DFT results

Y2MgVO6 (yttrium magnesium vanadium oxide) (P21/c, No. 14), (001) slab, 1.5 O (out of 2 O) termination above MgV, from the bulk band edges; HSE06 hybrid DFT; conduction band minimum below the vacuum level 2.84 eV
Sr4AlNbO8 (strontium aluminum niobium oxide) (P21/c, No. 14), nickel replacing niobium; r²SCAN with HSE06 band edges; (-2/-3) thermodynamic transition level above the valence band edge 2.84 eV; (-2/-3) thermodynamic transition level below the conduction band edge 1.76 eV
monoclinic HfO2, pair made of magnesium replacing hafnium and scandium replacing hafnium; r2SCAN meta-GGA; (0/-1) thermodynamic transition level above the valence band edge 0.35 eV; (-1/-3) thermodynamic transition level above the valence band edge 0.79 eV
monoclinic CeNbO4, (11-1) slab, O termination above Ce; r²SCAN+U; surface energy γ 1.05 J/m²
wurtzite AlN, vacancy-assisted diffusion of substitutional oxygen on nitrogen sites, q=+2; HSE06 hybrid DFT (remark: The guest and the vacancy have formal charges of one sign, so they may repel, and be kept together only by the definition; this method missed its lab check); E_m in the (0 0 1) plane 4.61 eV
cubic CdTe, pair made of arsenic replacing tellurium and a vacancy on the cadmium sublattice; HSE06 hybrid DFT (remark: the host may rearrange around As_Te–v_Cd(-1); As_Te–v_Cd can rearrange into a lower defect); binding energy of the complex (positive if bound) for As_Te (q = -1) + V_Cd (q = 0) → (As_Te–V_Cd) (q = -1) 0.42 eV
pseudowollastonite (CaSiO3) (C2/c), N on O's site, site 8f at 0.11 0.33 0.12; r²SCAN with HSE06 band edges (remark: further charges may be stable); number of singly occupied orbitals in the 0 charge state 1; number of singly occupied orbitals in the -1 charge state 0.00
La3CuSiS7 (P63, No. 173), phosphorus replacing silicon; r²SCAN with HSE06 band edges; (+1/-1) thermodynamic transition level above the valence band edge 2.06 eV; (+1/-1) thermodynamic transition level below the conduction band edge 0.61 eV
AgGa3As2Se2 (P-4m2, No. 115), hydrogen interstitial; r²SCAN with HSE06 band edges (remark: further charges may be stable); (+1/-1) thermodynamic transition level above the valence band edge 0.92 eV; (+1/-1) thermodynamic transition level below the conduction band edge 0.02 eV
Ag2MgSnS4 (I-4), Mg on Ag's site, site 2a at 0 0 0; HSE06 hybrid DFT (remark: further charges may be stable); (+1/0) thermodynamic transition level above the valence band edge 1.89 eV; (+1/0) thermodynamic transition level below the conduction band edge 0.04 eV
cubic Hf3N4 (I-43d, No. 220), tantalum replacing hafnium; HSE06 hybrid DFT; (+1/0) thermodynamic transition level above the valence band edge 1.95 eV; (+1/0) thermodynamic transition level below the conduction band edge 0.00 eV
Zr2Cu (I4/mmm), (001) surface, ending in Zr over Cu; r2SCAN meta-GGA; surface energy γ 2.30 J/m²